Computed values

At the HSE06 ΔSCF on r2SCAN+rVV10 geometries level, an N atom (in N2O; bonded to N and O) of reacted N2O (turned into CH3N2O (with CH3 from the slab, on Si)) on α-cristobalite SiO2(101) surface with 4.9 Si-CH3 groups per nm² (adsorption density 0.61 nm⁻²) (remark: not checked against measurements; other products may be lower; less sure, as electrons probably drifted into a level that the hole pulls down) shows a core-level N 1s binding-energy shift (relative to N bonded to N and O in gaseous N2O) of -5.52 eV. At the rev-vdW-DF2 on r2SCAN+rVV10 geometries level, the reaction Si-CH3 + CH3OH → Si-OCH3 + CH4 of one molecule with one Si-CH3 bond in OSG (SiCOH) with two methyl groups per three Si atoms (modeled as Si27C18O45H54) (at a typical Si–C linkage of 1.83 Å, target Si bonded to 3 O and 1 C, leaving C to 3 H and 1 Si, with Si–C–X angles of 109°, 111° and 112°) (remark: barely checked against measurements; the glass is a bond-switching model; probably about 0.2 eV too low, to judge by coupled cluster on molecules) shows a transition-state energy relative to the gas-phase molecule and pristine glass of 1.70 eV and an activation energy relative to the molecule's lowest-energy state next to the bond of 2.04 eV. According to transition-state theory on RPBE//r2SCAN+rVV10, the etch step (*Si)SiF3 + HF(g) → *SiH + SiF4(g) (HF breaking the last Si-Si back bond; once the site has reacted with 2 F2; Ge in place of one of the site's Si neighbours) on silicon (100)-(2×1) with a single fluorine on each dimer atom (in-plane supercell area: 1.18 nm2) (remark: r2SCAN+rVV10 missed its lab check on barriers) has a log10 of the reaction rate per free site (s⁻¹) from the gas at 1 Torr and 25 °C of -23.2, a log10 of the reaction rate per free site (s⁻¹) from the gas at 1 Torr and 250 °C of -12.3 and a log10 of the reaction rate per free site (s⁻¹) from the gas at 1 Torr and 600 °C of -6.5. According to scalar-relativistic ωB97M-V, the Al + Ar system (two neutral atoms in free space) (classical trajectories on the repulsive branch of the lowest potential curve found, at the stated c.m. energy) (remark: not checked against measurements) has a transport cross-section σtr at E = 100 eV of 3.29 Å², a transport cross-section σtr at E = 300 eV of 1.67 Å², a transport cross-section σtr at E = 1000 eV of 0.737 Å² and a transport cross-section σtr at E = 3000 eV of 0.305 Å². At the PBE0-D3(BJ) on r2SCAN+rVV10 geometries level, the reaction Hf-O + HBr → Hf-Br + H-O of one molecule with one Hf-O bond in amorphous HfO2 (at one 2.21 Å bond picked as typical, with the attacked Hf bonded to 6 O, and the leaving O to 4 Hf at angles of 92°, 97° and 121° to the bond) (remark: a learned potential made the glass) shows a calculated zone-centre energy gap of the cell prior to the molecule's arrival of 6.11 eV. According to B2GP-PLYP-D3(BJ)//ωB97X-D3(BJ), the gas-phase dissociative ionization e⁻ + Sb(vinyl) → Sb⁺ + C2H3 + 2 e⁻ (remark: not checked against measurements; an atom's spin-orbit lowering may be too small) has a thermodynamic energy threshold E_thr at 0 K of 11.08 eV. At the r2SCAN level, an In atom (neighbours O at 2.06, 2.19, 2.27 and 2.30 Å; nearest metal In at 3.19 Å; 2.27 Å from the defect) with the most spin in its sphere at an O vacancy (charge +1; the missing O was bonded to 1 In, 1 Ga and 1 Zn; nearest metals In at 2.3 Å, Zn at 2.3 Å, Ga at 2.6 Å, Zn at 3.2 Å and Zn at 3.4 Å) in reduced-density amorphous InGaZnO4 (ρ = 5.53 g cm⁻³) (remark: a learned potential made the glass; it may ionize in a larger cell) shows a s-projected atomic spin population (PAW sphere) of 0.165 electrons, a p-electron spin moment of the atom within its PAW sphere of 0.080 electrons and a local d spin magnetization in the PAW sphere of -0.005 electrons. According to harmonic transition-state theory on r2SCAN+rVV10//rev-vdW-DF2, SiN_ads → N_ads + Si_ads on tetragonal-phase WSi2(112), Si-terminated (remark: the same calculation in rev-vdW-DF2 missed its lab check on barriers; the saddle has no imaginary mode on a rigid slab) has a log10 of the reverse rate constant in s⁻¹ at 300 °C, per site at unit coverages of 8.0. According to r2SCAN, F migration by the interstitial mechanism in PtAl2 (Fm-3m) (at the highest saddle for diffusion in three dimensions, F next to 3 Al) has a closest F-Al contact of 1.85 Å, a distance between the F atom and the closest Al site of the perfect lattice of 1.86 Å and a F jump distance of 0.82 Å. At the HSE06 on r2SCAN geometries level, substitutional Mg on the Ga site at the As-core undissociated 60° dislocation in GaAs (#216) (Burgers vector 1/2⟨110⟩, line along ⟨110⟩, glide plane (111), core structure: glide set, with a 5/7 ring and a single period, one defect per 16.0 Å of line) (remark: not checked against measurements; includes the potential of a charged line, which depends on the cell) shows a charge transition level ε(+1/-1) at the dislocation core, relative to the bulk VBM of 0.54 eV. At the r2SCAN+rVV10//rev-vdW-DF2 level, the reaction Al(CH3)3Cl* → Al(CH3)3* + Cl* on Al-terminated RuAl(100) (remark: this method puts whole depositions too far uphill; an adsorbate has partly split) shows a reaction energy E_rxn, non-interacting separate adsorbates of -0.03 eV. According to ωB97M-V//ωB97X-D3(BJ), an intermediate formed when ScCl3 undergoes gas-phase ligand exchange with AlH3 to yield ScHCl2 and AlH2Cl (singlet state, after bond formation but before bond cleavage) (remark: not checked against measurements) has a H_rel (298 K, separated reactants as zero) of -145.6 kJ/mol. At the CCSD(T)//ωB97X-D3(BJ) level, the gas-phase dissociative ionization e⁻ + AlMePh → AlMe⁺ + Ph + 2 e⁻ (remark: not checked against measurements) shows a thermodynamic energy threshold E_thr at 0 K of 10.17 eV. At the rev-vdW-DF2//r2SCAN+rVV10 level, the reaction I(g) → I(surface) on initially bare Al(111), after adsorbing 1.2 I per nm² (0.83 nm² cell) (remark: r2SCAN+rVV10 missed its lab check) shows a mean reaction energy between zero coverage and this coverage of -2.51 eV. According to a collision-limit estimate on ωB97M(2)//PBE0-D3(BJ), the gas-phase reaction TeH(SH) → TeH + SH (remark: not checked against measurements; spin-orbit coupling is treated only roughly) has a log10 of an upper bound on the high-pressure rate constant in s⁻¹ at 200 °C of -7.2, a log10 of an upper bound on the high-pressure rate constant in s⁻¹ at 300 °C of -3.1 and a log10 of an upper bound on the high-pressure rate constant in s⁻¹ at 400 °C of -0.3. At the HSE06 (partly with r2SCAN force constants) + T-matrix and Boltzmann transport level, an As atom occupying a N lattice site (As_N) in BN (#216) (1E20 defects/cc, defect charge +2, free-carrier scattering off) (remark: the same calculation in r2SCAN missed its lab check on dopants that give free carriers; rough, as its electronic state depends on the k-points; the force constants are rough) shows a mean phonon-defect scattering rate τ⁻¹ at 3 THz from the mass perturbation VM alone of 0.61 ns⁻¹, a mean phonon-defect scattering rate τ⁻¹ at 4 THz from the mass perturbation VM alone of 2.4 ns⁻¹, a mean phonon-defect scattering rate τ⁻¹ at 6 THz from the mass perturbation VM alone of 24 ns⁻¹, a mean phonon-defect scattering rate τ⁻¹ at 8 THz from the mass perturbation VM alone of 260 ns⁻¹, a mean phonon-defect scattering rate τ⁻¹ at 12 THz from the mass perturbation VM alone of 150 ns⁻¹ and a mean phonon-defect scattering rate τ⁻¹ at 16 THz from the mass perturbation VM alone of 72 ns⁻¹.